{"compound": "diamond cubic Si", "space_group": "Fd-3m", "system": "Ir on Si's site, charge 0, spin 1/2, about C3v symmetry, nucleus: Si with 4 Si at 2.36 Å, 7.79 Å from the atom with the most spin, mean of 3 alike", "method": "r2SCAN on HSE06 geometries", "remark": "rough, as it's sensitive to the k-mesh; the isotropic part lacks core polarization", "isotropic part of the ²⁹Si hyperfine tensor [MHz]": -3.89, "²⁹Si dipolar hyperfine coupling T (A∥ = a_iso + 2T) [MHz]": -1.05}
{"compound": "β-N₄Si₃", "space_group": "#176", "system": "defect pair of carbon at the nitrogen position and boron at the silicon position, charge +1, spin 1/2, on the N site with 3 Si at a mean 1.73 Å, about C1 symmetry, nucleus: Si with 4 N at 1.70 to 1.91 Å, 2.71 Å from the atom with the most spin", "method": "DD-PBE0 on HSE06 geometries", "remark": "the isotropic part lacks core polarization", "isotropic part of the ²⁹Si hyperfine tensor [MHz]": -20.3, "²⁹Si dipolar hyperfine coupling T (A∥ = a_iso + 2T) [MHz]": -2.10}
{"compound": "4H-CSi", "system": "defect pair of a carbon-site vacancy and antisite silicon on the carbon sublattice, 4H polytype, charge +1, spin 1/2, on the quasi-cubic site of C and the quasi-cubic site of C, about C1 symmetry, nucleus: Si with 3 C at 1.87 to 1.92 Å and 1 Si at 2.56 Å, 3.3 Å from the atom with the most spin", "method": "PBEsol on HSE06 geometries", "remark": "the isotropic part lacks core polarization", "isotropic part of the ²⁹Si hyperfine tensor [MHz]": -42.3, "²⁹Si dipolar hyperfine coupling T (A∥ = a_iso + 2T) [MHz]": -6.24}
{"compound": "α-quartz O₂Si", "space_group": "#154", "system": "defect pair of magnesium at the silicon position and boron at the silicon position, charge 0, spin 1/2, about C1 symmetry, nucleus: Si with 4 O at 1.56 to 1.64 Å, 4.0 Å from the atom with the most spin", "method": "r2SCAN on HSE06 geometries", "remark": "the isotropic part lacks core polarization", "isotropic part of the ²⁹Si hyperfine tensor [MHz]": -0.04, "²⁹Si dipolar hyperfine coupling T (A∥ = a_iso + 2T) [MHz]": -0.25}